DFT results

bare W(110) surface, reaction W(CO)6 → W(CO)5* + CO*, 1.13 nm² cell, gas at 10 Pa by transition-state theory on r2SCAN+rVV10 (remark: this method missed its lab check on sticking probabilities; a lower path may exist; other bonds change too; the adsorbed molecule has a nearly broken bond) → log10(r_net / s⁻¹) per site at 150 °C, competing reactions neglected 4.1, log10(r_net / s⁻¹) per site at 250 °C, competing reactions neglected 4.1, log10(r_net / s⁻¹) per site at 350 °C, competing reactions neglected 4.0, log10(r_net / s⁻¹) per site at 450 °C, competing reactions neglected 3.8
bare Ru(0001) surface, reaction [C3H8N]* + Hf(NMe2)4 → NMe2* + [C3H8N]Hf(NMe2)3* (Hf(NMe2)4 = tetrakis(dimethylamido)hafnium) at a full inhibitor layer of trimethylamine (bound by NMe3 → C3H8N* + ½ H2; 3.2 per nm²), 1.57 nm² cell, gas at 10 Pa by transition-state theory on r2SCAN+rVV10 (remark: not checked against measurements; from a constrained structure, not a true saddle; the product can fall back, so it assumes a further step that takes 1 s; the true top may be higher; with estimated vibrations) → log10(r_net / s⁻¹) per site at 150 °C, competing reactions neglected -25.8, log10(r_net / s⁻¹) per site at 250 °C, competing reactions neglected -24.7, log10(r_net / s⁻¹) per site at 350 °C, competing reactions neglected -24.0
a-Si₃N₄ surface bearing 4.3 NH₂ groups and 4.3 NH groups per nm², reaction RuO4 → RuO4* (in which the surface's Si-N bond parts) at a full inhibitor layer of butyltrihydroxysilane (bound by Si(nBu)(OH)3 + NH2* → SiC4H11O3* + NH3; 3.4 per nm²), less one molecule per cell,, 1.16 nm² cell, gas at 10 Pa by transition-state theory on r2SCAN+rVV10 (remark: not checked against measurements; a structure isn't fully relaxed; from a constrained structure, not a true saddle; its edge-sharing tetrahedra may be unusually reactive; one patch of a glass that a learned potential made; other bonds change too; the final products' energy is unknown; the reference layer relaxed to a lower form; the slab has a lower form; with estimated vibrations) → log10(r_net / s⁻¹) per site at 150 °C, competing reactions neglected -41.9, log10(r_net / s⁻¹) per site at 250 °C, competing reactions neglected -33.7, log10(r_net / s⁻¹) per site at 350 °C, competing reactions neglected -28.1
amorphous Al2O3 with 7.2 OH per nm², reaction [C2H3O2]* + Mo(PhEt)2 → [C2H3O2]Mo(PhEt)* + PhEt (Mo(PhEt)2 = bis(ethylbenzene)molybdenum) at a full inhibitor layer of acetic acid (bound by AcOH + OH* → C2H3O2* + H2O; 5.4 per nm²), less one molecule per cell,, 1.11 nm² cell, gas at 10 Pa by transition-state theory on r2SCAN+rVV10 (remark: not checked against measurements; a higher saddle may lie on the way; an unconfirmed saddle; one patch of a glass that a learned potential made; the reference layer relaxed to a lower form; the slab has a lower form; with estimated vibrations) → log10(r_net / s⁻¹) per site at 150 °C, competing reactions neglected -12.4, log10(r_net / s⁻¹) per site at 250 °C, competing reactions neglected -10.2, log10(r_net / s⁻¹) per site at 350 °C, competing reactions neglected -8.7
a-SiO₂ slab with 4.1 surface OH per nm², reaction O-H* + Hf(MeCp)2Me(OMe) → O-Hf(MeCp)2Me* + MeOH (Hf(MeCp)2Me(OMe) = methoxo(methyl)bis(methylcyclopentadienyl)hafnium) at a full inhibitor layer of trimethoxy(propyl)silane (bound by Si(nPr)(OMe)3 + H* → SiC5H13O2* + CH4O; 2.8 per nm²), 1.45 nm² cell, gas at 10 Pa by transition-state theory on HSE06-D3(BJ)//r2SCAN+rVV10 (remark: not checked against measurements; from a constrained structure, not a true saddle; one patch of a glass that a learned potential made; the final products' energy is unknown; the slab has a lower form; with estimated vibrations) → log10(r_net / s⁻¹) per site at 150 °C, competing reactions neglected -50.6, log10(r_net / s⁻¹) per site at 250 °C, competing reactions neglected -41.9, log10(r_net / s⁻¹) per site at 350 °C, competing reactions neglected -35.9
a-HfO₂ slab with 6.7 surface OH per nm², reaction O-H* + HfCp2Me2 → O-Hf(C5H5)Me2* + CpH (HfCp2Me2 = bis(cyclopentadienyl)dimethylhafnium) at a full inhibitor layer of butanethiol (bound by BuSH + OH* → C4H9S* + H2O; 3.3 per nm²), less one molecule per cell,, 1.19 nm² cell, gas at 10 Pa by transition-state theory on ωB97M-V//r2SCAN+rVV10 (remark: not checked against measurements; one patch of a glass that a learned potential made; with estimated vibrations) → log10(r_net / s⁻¹) per site at 150 °C, competing reactions neglected -7.3, log10(r_net / s⁻¹) per site at 250 °C, competing reactions neglected -6.4, log10(r_net / s⁻¹) per site at 350 °C, competing reactions neglected -5.8
clean TiN(100) surface, reaction WF6 → WF5* + F* at a full inhibitor layer of aniline (bound by aniline → C6H6N* + ½ H2; 4.5 per nm²), 1.78 nm² cell, gas at 10 Pa by transition-state theory on r2SCAN+rVV10 (remark: not checked against measurements; from a constrained structure, not a true saddle; other bonds change too; the top may be a constrained point on the way into the layer; with estimated vibrations) → log10(r_net / s⁻¹) per site at 250 °C, competing reactions neglected -7.9, log10(r_net / s⁻¹) per site at 400 °C, competing reactions neglected -6.1, log10(r_net / s⁻¹) per site at 550 °C, competing reactions neglected -4.8
bare Pt(111) surface, reaction HfCpCl3 → Hf(C5H5)Cl2* + Cl* (HfCpCl3 = trichloro(cyclopentadienyl)hafnium), 1.07 nm² cell, gas at 10 Pa by transition-state theory on rev-vdW-DF2//r2SCAN+rVV10 (remark: this method missed its lab check on sticking probabilities; its electronic state is in doubt; the product can fall back, so it assumes a further step that takes 1 s) → log10(r_net / s⁻¹) per site at 150 °C, competing reactions neglected 1.7, log10(r_net / s⁻¹) per site at 250 °C, competing reactions neglected 0.3, log10(r_net / s⁻¹) per site at 350 °C, competing reactions neglected -2.0, log10(r_net / s⁻¹) per site at 450 °C, competing reactions neglected -3.6
bare Co(0001), reaction [C4H9S]* + HfCl4 → Cl* + [C4H9S]HfCl3 at a full inhibitor layer of butanethiol (bound by BuSH → C4H9S* + ½ H2; 6.1 per nm²), less one molecule per cell,, 1.47 nm² cell, gas at 10 Pa by transition-state theory on rev-vdW-DF2//r2SCAN+rVV10 (remark: not checked against measurements; from a constrained structure, not a true saddle; the products lie above the transition state; the separated products may be too high; the top may be a constrained point on the way into the layer; with estimated vibrations) → log10(r_net / s⁻¹) per site at 150 °C, competing reactions neglected -10.4, log10(r_net / s⁻¹) per site at 250 °C, competing reactions neglected -7.2, log10(r_net / s⁻¹) per site at 350 °C, competing reactions neglected -5.1
bare Cu(111), reaction HBpin → B(pin)* + H* (HBpin = pinacolborane), 0.88 nm² cell, gas at 10 Pa by transition-state theory on r2SCAN+rVV10 (remark: this method missed its lab check on sticking probabilities; assumes that the H is carried off) → log10(r_net / s⁻¹) per site at 150 °C, competing reactions neglected 4.3, log10(r_net / s⁻¹) per site at 250 °C, competing reactions neglected 4.1, log10(r_net / s⁻¹) per site at 350 °C, competing reactions neglected 3.8, log10(r_net / s⁻¹) per site at 450 °C, competing reactions neglected 3.5
amorphous WO3 with 4.1 OH per nm² (a model of tungsten's native oxide), reaction O-H* + Ru(tmm)(CO)3 → O-Ru(CO)3(tmm·H)* (Ru(tmm)(CO)3 = tricarbonyl(trimethylenemethane)ruthenium), 1.46 nm² cell, gas at 10 Pa by transition-state theory on optB88-vdW//r2SCAN+rVV10 (remark: r2SCAN+rVV10 missed its lab check on sticking probabilities; one patch of a glass that a learned potential made; the product can fall back, so it assumes a further step that takes 1 s) → log10(r_net / s⁻¹) per site at 150 °C, competing reactions neglected -1.9, log10(r_net / s⁻¹) per site at 250 °C, competing reactions neglected -3.5, log10(r_net / s⁻¹) per site at 350 °C, competing reactions neglected -5.2, log10(r_net / s⁻¹) per site at 450 °C, competing reactions neglected -6.4